Computed values

Sr9Bi2Te6 in P-3m1 was studied in r2SCAN+rVV10, where its net spin moment equals 0.00 μB/atom.

Within r2SCAN+rVV10, Sr2AlO3F in P4/nmm is found to have a net spin moment of 0.00 μB/atom.

Within r2SCAN meta-GGA, the Ni-Pd-Pt compound Ni$_2$Pd$_4$Pt$_3$ in I4mm is found to have a net spin moment of 0.50 μB/atom.

Within r2SCAN meta-GGA, Ni4Pd2In2N in I4/mmm is found to have a net spin moment of 0.00 μB/atom.

Within r2SCAN meta-GGA, LaAlO$_3$ (lanthanum aluminum oxide) in Imma is found to have a net spin moment of 0.00 μB/atom.

Within HSE06 hybrid DFT, GeIrLiO$_4$ in P4$_1$22 is found to have a net spin moment of 0.00 μB/atom.

Within r2SCAN+U, BaLa2Fe2O7 in I4/mmm is found to have a net spin moment of 0.00 μB/atom.

Al$_2$Fe$_3$MnVW in R3m was studied in r2SCAN meta-GGA, where its net spin moment equals 0.00 μB/atom.

Ag$_{15}$Al$_{16}$InS$_{24}$Te$_8$ in P1 was studied in r2SCANh, where its net spin moment equals 0.00 μB/atom.

Within r2SCAN meta-GGA, Cu$_2$Th$_3$S$_7$ (copper thorium sulfide) in P1 is found to have a net spin moment of 0.00 μB/atom.

RbSm$_2$CuS$_4$ (rubidium samarium copper sulfide) in Cmcm was studied in r2SCAN meta-GGA (remark: 4f moments left out), where its net spin moment equals 0.00 μB/atom.

Within r2SCAN meta-GGA, A-La$_2$O$_3$ is found to have a net spin moment of 0.00 μB/atom.

cubic Laves phase Be$_2$Ta was studied in r2SCAN meta-GGA, where its net spin moment equals 0.00 μB/atom.

Within r2SCAN+rVV10, CaMg$_2$AlN$_3$ (calcium magnesium aluminum nitride) in P6$_3$mc is found to have a net spin moment of 0.00 μB/atom.

Within r2SCAN+rVV10, MgCdHfS$_4$ (magnesium cadmium hafnium sulfide) in Imma is found to have a net spin moment of 0.00 μB/atom.

Zr2MoCN2 in I4/mmm was studied in r2SCAN meta-GGA, where its net spin moment equals 0.00 μB/atom.